L12 PdCu₃ (space group Pm3̄m, no. 221), lutetium substitutional on palladium (Lu_Pd), sublattice concentration 1/8; r2SCAN meta-GGA; density of states within about 0.4 eV of the Fermi level: 0.335 states/eV per atom